Relaxed structures from a DFT study of interstitial O near the interface of amorphous HfO2 on amorphous InGaZnO4

They can include metastable forms and reference structures, such as a clean host or a free molecule. Learned potentials proposed many of the starting structures, and made any amorphous part.

A periodic cell (Ga20Hf40In20O161Zn20, charge -2), relaxed in r2SCAN:
261
Lattice="11 0 0 0 11 0 0 0 26.3517" pbc="T T T"
O 5.952 8.387 0.033
O 7.877 0.773 0.057
In 1.642 9.303 0.217
O 4.218 5.753 0.4
O 4.833 0.213 0.579
O 3.373 8.285 0.682
In 9.492 2.062 0.849
Ga 1.042 4.239 0.893
Zn 5.206 2.072 1.048
O 10.798 5.614 1.134
O 0.147 8.024 1.069
O 7.577 9.553 1.484
Zn 6.95 7.451 1.579
O 6.981 5.348 1.669
Ga 8.908 5.359 1.69
In 4.851 9.544 1.772
In 9.7 9.575 1.844
Zn 7.227 0.463 1.945
In 1.985 1.021 1.941
O 0.782 10.325 1.889
O 0.841 2.788 2.136
O 1.996 5.236 2.246
In 3.614 6.577 2.245
O 8.819 7.228 2.176
O 3.708 2.156 2.35
O 6.67 2.354 2.357
Ga 0.615 6.738 2.449
O 9.255 3.694 2.525
O 9.215 0.82 2.628
O 5.327 7.714 2.767
Zn 6.177 4.136 2.938
O 3.257 10.396 2.914
Zn 2.964 3.702 3.14
O 1.968 7.821 3.068
O 5.916 10.797 3.378
O 4.561 4.858 3.625
Ga 1.656 9.589 3.566
Zn 8.184 2.445 3.748
Zn 4.316 0.862 3.751
In 0.093 3.976 3.799
O 10.674 6.04 3.91
O 10.215 9.263 3.902
O 1.236 0.567 4.125
In 9.127 7.453 4.424
In 10.199 0.354 4.554
O 7.604 5.926 4.571
In 5.769 7.079 4.716
O 1.949 3.874 4.819
Ga 6.892 10.296 4.829
O 7.279 8.552 4.949
O 3.65 6.809 5.01
O 10.168 2.666 5.138
O 6.845 3.185 5.061
O 8.201 0.605 5.234
O 3.782 1.647 5.43
O 2.003 9.378 5.46
In 3.608 4.804 5.651
Ga 7.238 4.753 5.917
Zn 5.475 2.122 6.035
In 2.013 0.62 6.083
Ga 2.974 8 6.183
O 6.016 0.03 6.322
O 5.608 5.523 6.4
O 9.848 7.543 6.479
O 10.943 10.758 6.495
Zn 0.334 8.797 6.703
O 4.724 8.458 6.774
Ga 10.652 3.066 6.873
Ga 7.76 0.964 7.051
O 8.313 4.904 7.421
O 0.041 4.765 7.466
O 1.788 7.443 7.465
Ga 4.872 10.147 7.466
O 0.999 1.939 7.6
Ga 9.743 6.115 7.567
O 6.476 2.218 7.711
O 9.206 2.178 7.726
O 3.22 4.487 7.676
Zn 5.565 6.954 7.724
O 3.136 10.734 7.703
Zn 1.692 5.625 8.138
O 8.458 10.629 8.118
In 10.41 0.426 8.432
O 7.199 7.281 8.694
O 0.578 9.572 8.839
In 7.832 3.446 8.91
Zn 2.049 2.326 9.13
O 5.726 10.412 9.06
Ga 2.358 10.011 9.24
Ga 4.206 4.547 9.298
O 4.524 6.446 9.288
O 10.258 6.693 9.325
In 7.56 9.201 9.258
Zn 5.529 1.407 9.424
O 3.959 2.683 9.559
O 6.111 4.477 10.034
O 3.629 8.911 9.973
Ga 10.889 8.356 10.054
O 2.391 5.436 10.161
O 2.167 0.486 10.278
O 7.202 1.964 10.284
O 10.108 0.971 10.407
Ga 3.15 7.167 10.546
O 9.01 3.983 10.601
In 6.346 6.6 10.553
O 9.27 9.06 10.613
Ga 9.633 5.706 10.766
O 1.375 2.788 10.931
Ga 4.918 9.88 11.039
O 1.379 7.939 11.075
O 6.482 8.79 11.093
O 5.09 0.7 11.303
In 8.338 0.656 11.364
Zn 0.664 0.655 11.549
In 3.407 1.851 11.552
O 8.197 6.456 11.614
Zn 6.786 3.364 11.689
Ga 1.712 4.432 11.664
O 10.983 5.229 11.919
O 4.557 6.769 11.899
O 3.524 3.93 12.138
In 9.858 3.268 12.467
In 8.585 8.468 12.56
O 0.28 9.998 12.564
O 4.192 9.448 12.706
O 7.945 2.193 12.893
Ga 4.492 5.232 12.883
Ga 1.052 8.371 12.954
O 8.122 10.532 13.051
O 10.811 1.609 13.192
O 6.221 4.551 13.158
O 2.676 1.059 13.323
Zn 5.48 8.232 13.347
O 1.994 6.724 13.431
O 10.39 7.52 13.384
O 1.208 3.966 13.58
Zn 7.778 5.819 13.732
O 7.181 7.628 13.792
O 9.382 4.635 14.018
Zn 10.296 10.78 13.961
Hf 0.214 5.751 14.139
Zn 3.329 10.358 14.127
Hf 1.475 2.171 14.464
Hf 7.469 1.033 14.645
O 4.256 5.536 14.707
O 1.872 8.909 14.704
O 5.687 2.317 15.077
Hf 2.987 7.165 15.225
O 4.69 8.256 15.192
Hf 5.684 4.281 15.398
O 9.027 10.966 15.419
O 0.721 0.391 15.51
O 8.467 2.425 15.745
O 7.339 5.281 15.742
O 6.11 10.916 15.681
O 1.641 5.685 15.805
O 2.912 2.673 15.851
O 0.129 2.879 15.901
O 10.2 6.046 15.943
O 3.414 10.779 16.032
Hf 9.199 4.319 16.272
Hf 10.069 1.247 16.609
Hf 4.551 1.338 16.552
O 7.57 8.347 16.648
Hf 5.799 9.106 16.636
Hf 1.35 9.793 16.675
O 10.86 8.324 17.021
O 2.439 7.886 17.094
O 5.38 4.284 17.323
Hf 0.64 6.475 17.43
Hf 1.77 3.377 17.495
O 10.845 4.301 17.722
O 5.13 7.453 17.796
O 10.498 10.636 17.791
Hf 9.04 8.897 17.904
O 5.918 1.544 18.044
O 8.275 4.63 18.036
Hf 6.64 6.081 18.082
O 9.325 2.006 18.326
O 3.498 2.296 18.277
O 2.284 10.279 18.321
O 5.093 9.966 18.409
O 1.055 1.892 18.521
O 2.101 5.193 18.534
O 7.986 10.492 18.497
O 8.071 7.303 18.937
Hf 3.536 8.536 18.991
Hf 5.304 3.258 19.228
O 10.58 6.187 19.198
Hf 9.722 3.814 19.392
Hf 9.658 0.443 19.648
O 5.748 5.368 19.619
O 1.634 7.812 19.614
Hf 6.288 0.184 19.657
Hf 2.585 0.861 19.665
O 9.924 8.944 19.861
O 6.974 2.872 20.257
O 4.67 1.326 20.37
Hf 1.314 5.8 20.359
O 0.549 0.168 20.531
Hf 9.25 6.967 20.591
O 4.209 7.572 20.591
O 3.057 9.959 20.578
O 0.442 4.027 20.657
O 9.758 2.188 20.769
O 4.129 3.823 20.784
O 8.78 4.979 20.763
O 8.042 0.215 20.876
Hf 0.788 9.16 21.011
O 5.954 9.824 21.195
O 2.298 1.975 21.374
Hf 4.51 5.723 21.565
O 0.065 7.052 21.661
Hf 0.412 2.26 21.912
O 7.954 7.777 21.858
Hf 7.571 3.763 21.997
O 2.419 5.919 21.987
O 6.35 5.347 22.167
Hf 4.174 2.324 22.348
Hf 4.212 9.231 22.285
Hf 7.821 9.751 22.275
O 10.102 9.603 22.429
O 2.068 8.673 22.509
O 4.156 0.208 22.836
O 6.197 2.471 22.973
O 4.833 7.296 23.081
O 4.094 4.273 23.219
O 8.81 2.737 23.314
O 0.653 0.794 23.406
O 8.403 5.313 23.41
Hf 6.984 6.86 23.512
Hf 1.395 6.995 23.464
O 0.438 3.399 23.567
O 6.56 9.014 23.681
O 8.456 10.92 23.946
O 3.261 2.069 24.276
Hf 10.441 10.377 24.301
Hf 9.654 4.275 24.549
O 10.869 6.072 24.496
O 3.778 9.264 24.53
Hf 7.385 1.758 24.577
O 2.78 6.322 24.698
O 6.073 0.238 24.751
O 0.598 8.63 24.783
Hf 4.082 0.213 24.928
O 5.861 5.893 24.933
O 8.301 7.815 24.856
Hf 1.198 2.055 25.022
Hf 3.97 4.341 25.201
Hf 4.412 7.41 25.349
Hf 7.409 9.709 25.615
O 8.219 3.224 25.743
O 10.689 0.875 25.766
O 5.499 3.135 25.811
Hf 9.977 7.262 25.87
O 9.515 9.499 26.038
O 2.249 0.385 26.085
O 10.823 3.348 26.071
O 2.332 3.568 26.099
O 8.792 5.594 26.105
Zn 6.841 4.698 26.175

A periodic cell (Ga20Hf40In20O161Zn20, charge +1, net moment 1 μB), relaxed in r2SCAN:
261
Lattice="11 0 0 0 11 0 0 0 26.3517" pbc="T T T"
O 7.814 0.882 0.055
O 5.944 8.362 0.085
In 1.74 9.329 0.202
O 4.315 5.683 0.447
O 5.125 0.058 0.456
In 9.451 2.09 0.844
Ga 1.004 4.287 0.787
O 3.388 8.199 0.762
Zn 5.238 1.974 1.03
O 10.639 5.576 1.032
O 0.293 8.016 1.087
Zn 6.969 7.411 1.494
O 7.56 9.676 1.561
O 7.13 5.322 1.76
O 8.883 7.352 1.793
In 4.877 9.528 1.819
In 9.688 9.593 1.808
In 1.93 1.032 1.944
O 0.767 10.315 1.853
O 2.022 5.405 1.995
Zn 7.258 0.525 2.064
O 0.967 2.913 2.13
Ga 9 5.465 2.17
O 3.715 2.11 2.265
O 6.7 2.384 2.325
Ga 0.656 6.727 2.39
In 3.624 6.668 2.524
O 9.273 0.801 2.601
O 9.287 3.632 2.617
O 5.437 7.72 2.798
O 3.23 10.387 2.856
Zn 2.925 3.714 2.973
Zn 6.177 4.123 2.999
O 1.883 7.798 3.242
O 5.857 10.832 3.414
O 4.498 4.822 3.522
O 10.409 5.985 3.625
Ga 1.614 9.613 3.573
Zn 4.242 0.876 3.76
Zn 8.177 2.445 3.825
In 0.102 3.902 3.837
O 10.267 9.284 3.875
O 1.238 0.602 4.104
O 7.738 6.053 4.542
In 10.206 0.375 4.584
In 9.222 7.599 4.592
O 1.977 4.09 4.665
In 5.891 7.257 4.799
Ga 6.886 10.409 4.845
O 3.75 6.865 4.886
O 6.789 3.324 4.99
O 7.399 8.697 4.986
O 8.191 0.735 5.208
O 10.214 2.646 5.204
O 3.749 1.738 5.404
O 2.079 9.449 5.445
In 3.688 4.837 5.576
Ga 7.309 4.845 5.881
In 2.031 0.629 6.103
Zn 5.44 2.188 6.064
Ga 3.039 8.03 6.092
O 6.005 0.111 6.323
O 5.687 5.653 6.31
O 9.98 7.537 6.534
O 10.969 10.747 6.489
O 4.807 8.482 6.683
Zn 0.455 8.813 6.81
Ga 10.663 3.065 6.95
Ga 7.761 1.009 7.083
O 8.371 4.91 7.388
O 1.895 7.425 7.377
O 0.106 4.772 7.457
Ga 4.902 10.157 7.462
O 1.02 1.927 7.615
O 3.337 4.519 7.59
Ga 9.8 6.104 7.622
O 6.49 2.291 7.68
O 3.164 10.725 7.704
O 9.215 2.184 7.768
Zn 5.57 6.978 7.751
O 8.472 10.608 8.046
Zn 1.781 5.616 8.1
In 10.412 0.399 8.44
O 7.222 7.286 8.688
O 0.621 9.541 8.831
In 7.828 3.484 8.925
O 5.766 10.43 9.037
Zn 2.045 2.279 9.174
Ga 4.23 4.538 9.287
O 4.54 6.446 9.279
In 7.582 9.211 9.256
Ga 2.401 10.008 9.259
Zn 5.522 1.409 9.435
O 10.291 6.693 9.351
O 3.957 2.681 9.549
O 6.125 4.484 10.027
O 3.671 8.906 9.976
O 2.414 5.414 10.117
Ga 10.916 8.358 10.088
O 2.177 0.473 10.293
O 7.204 1.965 10.262
O 10.115 0.936 10.405
Ga 3.169 7.157 10.547
O 9.04 3.982 10.591
In 6.359 6.611 10.561
O 9.289 9.06 10.605
Ga 9.651 5.706 10.789
O 1.372 2.763 10.954
O 1.415 7.931 11.083
O 6.505 8.796 11.087
Ga 4.934 9.865 11.082
O 5.093 0.689 11.304
In 8.332 0.659 11.361
Zn 0.666 0.632 11.563
In 3.416 1.844 11.58
Ga 1.72 4.42 11.646
O 8.204 6.452 11.618
Zn 6.779 3.351 11.695
O 0.009 5.223 11.922
O 4.564 6.764 11.891
O 3.525 3.93 12.125
In 9.866 3.25 12.464
In 8.593 8.462 12.557
O 0.291 9.973 12.57
O 4.214 9.434 12.744
O 7.94 2.185 12.882
Ga 4.486 5.234 12.882
Ga 1.065 8.351 12.971
O 8.125 10.526 13.044
O 10.799 1.582 13.199
O 6.213 4.543 13.156
O 2.682 1.033 13.343
O 10.399 7.499 13.372
Zn 5.496 8.231 13.407
O 2.008 6.709 13.453
O 1.206 3.942 13.584
Zn 7.78 5.813 13.722
O 7.199 7.625 13.803
O 9.381 4.62 14.007
Zn 10.276 10.75 13.953
Hf 0.221 5.731 14.135
Zn 3.319 10.333 14.155
Hf 1.459 2.149 14.46
Hf 7.456 1.004 14.633
O 4.253 5.518 14.709
O 1.866 8.884 14.738
O 5.679 2.288 15.059
O 4.686 8.233 15.241
Hf 2.986 7.133 15.253
Hf 5.683 4.256 15.372
O 9.007 10.929 15.419
O 0.707 0.356 15.528
O 8.458 2.401 15.724
O 7.328 5.268 15.734
O 6.11 10.893 15.71
O 1.639 5.652 15.83
O 2.898 2.645 15.853
O 0.124 2.848 15.914
O 10.192 6.031 15.931
O 3.431 10.736 16.072
Hf 9.18 4.302 16.242
Hf 4.54 1.32 16.532
Hf 10.046 1.219 16.593
O 7.508 8.279 16.72
Hf 5.764 9.107 16.689
Hf 1.31 9.752 16.681
O 2.401 7.856 17.126
O 10.819 8.298 17.061
O 5.374 4.259 17.31
Hf 0.604 6.44 17.433
Hf 1.753 3.366 17.481
O 10.84 4.308 17.699
O 5.071 7.426 17.83
O 10.448 10.621 17.817
Hf 9.002 8.87 17.941
O 8.261 4.625 18.015
O 5.87 1.48 18.07
Hf 6.631 6.083 18.064
O 9.305 2.012 18.305
O 3.471 2.275 18.273
O 2.248 10.248 18.335
O 5.079 9.905 18.529
O 7.937 10.465 18.544
O 1.029 1.902 18.559
O 2.076 5.167 18.562
O 8.046 7.275 18.979
Hf 3.494 8.499 18.981
Hf 5.258 3.232 19.172
O 10.556 6.141 19.239
Hf 9.72 3.822 19.353
Hf 9.598 0.456 19.634
Hf 2.531 0.852 19.637
O 5.734 5.347 19.622
Hf 6.255 0.169 19.724
O 1.607 7.78 19.664
O 9.904 8.889 19.903
O 6.891 2.758 20.237
O 4.597 1.283 20.388
Hf 1.286 5.757 20.376
O 0.457 0.162 20.582
Hf 9.217 6.939 20.625
O 4.192 7.596 20.639
O 2.948 9.928 20.607
O 4.068 3.817 20.721
O 0.406 3.997 20.704
O 8.698 4.951 20.695
O 9.677 2.207 20.758
O 8.032 0.167 20.92
Hf 0.756 9.132 21.012
O 2.247 1.952 21.37
O 5.931 9.844 21.418
Hf 4.5 5.691 21.488
O 0.038 7.007 21.715
Hf 0.353 2.203 21.882
Hf 7.554 3.699 21.901
O 7.878 7.74 21.887
O 2.429 5.937 21.997
O 6.295 5.269 22.195
Hf 4.09 9.217 22.242
Hf 4.123 2.301 22.271
Hf 7.855 9.747 22.374
O 10.025 9.532 22.515
O 1.993 8.661 22.577
O 4.004 0.195 22.833
O 6.155 2.478 22.941
O 4.046 4.257 23.131
O 4.934 7.374 23.146
O 8.786 2.72 23.262
O 8.446 5.276 23.28
O 0.618 0.763 23.451
Hf 6.987 6.74 23.479
Hf 1.376 6.952 23.474
O 0.43 3.35 23.553
O 8.485 0.045 23.977
O 7.103 8.79 24.046
O 3.294 2.118 24.286
Hf 10.39 10.355 24.347
Hf 9.689 4.238 24.429
O 6.08 0.225 24.538
Hf 7.358 1.821 24.518
O 10.877 6.035 24.556
O 3.783 9.261 24.576
O 2.806 6.297 24.74
Hf 4.1 0.233 24.874
O 0.568 8.595 24.878
Hf 1.191 2.012 25.024
O 5.727 5.746 25.026
Hf 3.983 4.235 25.072
O 8.16 6.986 25.248
Hf 4.402 7.417 25.346
O 8.27 3.301 25.702
O 5.532 3.044 25.78
O 8.594 5.71 25.827
Hf 7.227 9.933 25.791
O 10.736 0.775 25.878
O 9.3 9.299 25.928
O 10.802 3.293 26.04
O 2.303 3.616 26.023
Hf 10.078 7.239 26.023
O 2.351 0.412 26.119
Zn 6.823 4.562 26.328

A periodic cell (Ga20Hf40In20O161Zn20, charge +1, net moment 1 μB), relaxed in r2SCAN:
261
Lattice="11 0 0 0 11 0 0 0 26.3517" pbc="T T T"
O 7.894 1.076 0.05
Zn 6.792 4.699 0.033
O 8.27 6.853 0.047
O 5.956 8.494 0.128
In 1.738 9.364 0.256
O 5.14 0.137 0.477
O 4.368 5.726 0.462
Ga 0.902 4.359 0.709
O 3.389 8.216 0.718
In 9.569 2.152 0.913
O 10.478 5.64 0.946
Zn 5.217 2.045 1.029
O 0.194 8.026 1.136
O 7.652 9.776 1.506
Zn 6.982 7.516 1.593
O 7.116 5.365 1.819
In 4.834 9.583 1.808
O 0.728 10.345 1.841
In 1.889 1.065 1.941
O 1.953 5.425 1.928
In 9.696 9.571 1.9
O 0.789 2.892 1.992
Zn 7.267 0.598 2.052
O 3.655 2.162 2.232
Ga 8.972 5.543 2.231
O 6.627 2.409 2.369
Ga 0.627 6.738 2.424
In 3.608 6.697 2.5
O 8.761 7.476 2.454
O 9.233 3.669 2.617
O 9.261 0.853 2.655
O 5.395 7.784 2.819
O 3.179 10.427 2.836
Zn 2.929 3.786 2.907
Zn 6.186 4.163 3.057
O 1.886 7.835 3.188
O 5.846 10.852 3.388
O 4.479 4.872 3.498
O 10.471 5.92 3.649
Ga 1.546 9.639 3.602
Zn 4.224 0.915 3.729
Zn 8.155 2.46 3.845
In 0.086 3.862 3.808
O 10.388 9.335 3.952
O 1.22 0.661 4.105
In 10.19 0.413 4.626
O 1.977 4.065 4.589
O 7.689 6.031 4.63
In 9.17 7.619 4.571
In 5.865 7.248 4.811
Ga 6.842 10.42 4.845
O 3.71 6.867 4.888
O 6.754 3.317 5.014
O 7.35 8.715 5.032
O 8.161 0.731 5.229
O 10.18 2.659 5.211
O 3.732 1.752 5.388
O 2.076 9.473 5.443
In 3.645 4.834 5.569
Ga 7.252 4.828 5.94
In 2.024 0.649 6.106
Zn 5.413 2.182 6.077
Ga 3.01 8.038 6.093
O 5.962 0.118 6.324
O 5.617 5.627 6.338
O 9.939 7.545 6.518
O 10.968 10.764 6.512
O 4.773 8.479 6.692
Zn 0.415 8.82 6.801
Ga 10.628 3.079 6.96
Ga 7.732 1.002 7.096
O 0.07 4.79 7.442
O 8.335 4.904 7.428
O 1.855 7.434 7.369
Ga 4.877 10.153 7.466
O 0.998 1.949 7.612
O 3.278 4.505 7.585
Ga 9.756 6.116 7.614
O 6.463 2.282 7.694
O 3.143 10.732 7.713
O 9.191 2.182 7.777
Zn 5.535 6.979 7.754
Zn 1.742 5.626 8.099
O 8.452 10.609 8.065
In 10.395 0.405 8.453
O 7.192 7.275 8.689
O 0.596 9.539 8.84
In 7.798 3.473 8.944
O 5.747 10.418 9.038
Zn 2.014 2.285 9.177
Ga 4.194 4.532 9.275
O 4.504 6.439 9.276
In 7.557 9.198 9.256
Ga 2.378 10.003 9.261
Zn 5.49 1.394 9.442
O 10.256 6.69 9.35
O 3.928 2.675 9.552
O 6.09 4.474 10.028
O 3.641 8.902 9.995
O 2.39 5.398 10.114
Ga 10.891 8.351 10.089
O 2.145 0.471 10.29
O 7.168 1.954 10.274
O 10.09 0.939 10.418
O 9.02 3.973 10.598
In 6.328 6.594 10.562
Ga 3.147 7.143 10.552
O 9.264 9.053 10.607
Ga 9.629 5.697 10.793
O 1.334 2.756 10.959
O 1.391 7.907 11.08
O 6.482 8.774 11.09
Ga 4.912 9.841 11.103
O 5.056 0.667 11.309
In 8.303 0.641 11.357
Zn 0.644 0.607 11.569
In 3.385 1.833 11.579
Ga 1.699 4.412 11.643
O 8.176 6.437 11.627
Zn 6.749 3.329 11.706
O 10.996 5.217 11.917
O 4.541 6.746 11.89
O 3.49 3.914 12.142
In 9.858 3.22 12.445
In 8.567 8.442 12.553
O 0.273 9.943 12.562
O 4.213 9.406 12.776
O 7.918 2.159 12.883
Ga 4.459 5.221 12.887
Ga 1.049 8.32 12.966
O 8.067 10.498 13.027
O 10.764 1.545 13.203
O 6.186 4.524 13.151
O 2.636 1 13.326
O 2.005 6.682 13.446
O 10.38 7.479 13.363
Zn 5.5 8.232 13.464
O 1.166 3.907 13.592
Zn 7.758 5.79 13.715
O 7.202 7.618 13.847
Zn 10.255 10.704 13.947
O 9.374 4.592 13.986
Hf 0.213 5.716 14.124
Zn 3.272 10.309 14.15
Hf 1.421 2.111 14.457
Hf 7.417 0.96 14.614
O 4.249 5.501 14.717
O 1.841 8.845 14.74
O 5.649 2.244 15.049
Hf 2.982 7.118 15.262
O 4.699 8.203 15.307
Hf 5.67 4.223 15.378
O 8.96 10.868 15.39
O 0.665 0.304 15.518
O 8.427 2.349 15.709
O 7.333 5.207 15.693
O 6.085 10.822 15.717
O 2.873 2.604 15.838
O 1.639 5.64 15.827
O 0.088 2.784 15.929
O 10.188 6.007 15.911
O 3.351 10.716 16.058
Hf 9.184 4.255 16.189
Hf 4.518 1.253 16.505
Hf 9.998 1.145 16.564
Hf 1.301 9.722 16.701
Hf 5.826 9.03 16.751
O 7.504 8.037 16.916
O 2.393 7.838 17.134
O 10.797 8.251 17.125
O 5.369 4.255 17.313
Hf 0.592 6.401 17.433
Hf 1.758 3.341 17.466
O 10.878 4.328 17.648
O 10.467 10.592 17.828
O 5.075 7.392 17.891
O 5.851 1.452 18.027
O 8.299 4.601 17.962
Hf 6.742 6.098 18.1
Hf 9.031 8.743 18.122
O 9.321 1.981 18.287
O 3.466 2.256 18.25
O 2.244 10.243 18.346
O 5.097 9.902 18.517
O 1.021 1.964 18.649
O 2.104 5.131 18.55
O 7.953 10.391 18.558
Hf 3.535 8.483 18.988
Hf 5.219 3.2 19.117
O 8.104 7.166 19.176
Hf 9.812 3.783 19.295
O 10.577 6.108 19.315
Hf 9.649 0.429 19.623
Hf 6.298 0.225 19.726
Hf 2.546 0.831 19.654
O 5.823 5.281 19.663
O 1.657 7.756 19.686
O 9.962 8.862 19.979
O 6.835 2.502 20.164
O 4.555 1.252 20.364
Hf 1.367 5.745 20.361
O 8.629 4.788 20.548
O 0.485 0.151 20.603
O 4.261 7.588 20.645
O 2.983 9.916 20.612
O 9.675 2.201 20.746
O 4.127 3.808 20.731
O 0.418 4.013 20.722
O 8.095 0.157 20.916
Hf 9.252 6.71 20.884
Hf 0.783 9.102 21.023
O 2.264 1.97 21.371
O 5.968 9.912 21.446
Hf 4.641 5.685 21.496
Hf 7.542 3.524 21.724
O 0.15 6.999 21.757
O 7.858 7.821 21.839
Hf 0.373 2.214 21.852
O 2.543 5.915 21.972
Hf 4.156 9.233 22.233
Hf 4.13 2.299 22.27
O 6.457 5.183 22.258
Hf 7.89 9.786 22.391
O 2.069 8.664 22.589
O 10.049 9.531 22.567
O 4.02 0.224 22.839
O 6.165 2.425 22.886
O 8.894 5.626 22.875
O 4.143 4.271 23.137
O 5.064 7.363 23.099
O 8.752 2.844 23.217
O 0.637 0.815 23.443
Hf 7.116 6.745 23.449
Hf 1.533 6.936 23.436
O 0.426 3.387 23.503
O 8.509 0.126 23.986
O 7.216 8.752 24.115
O 3.307 2.157 24.295
Hf 9.718 4.379 24.284
Hf 10.41 10.423 24.352
O 3.92 9.278 24.513
O 6.124 0.309 24.58
Hf 7.348 1.974 24.555
O 0.09 6.018 24.589
O 2.956 6.3 24.721
Hf 4.128 0.26 24.877
O 0.655 8.657 24.889
Hf 1.198 2.067 25.003
O 5.843 5.847 25.028
O 8.523 6.371 25.015
Hf 3.984 4.292 25.068
Hf 4.527 7.474 25.335
O 8.207 3.669 25.528
O 5.551 3.107 25.771
Hf 7.292 10.011 25.779
O 10.789 0.835 25.898
O 10.733 3.365 25.926
Hf 10.219 7.338 25.87
O 9.342 9.321 25.854
O 2.262 3.699 25.983
O 2.377 0.418 26.103
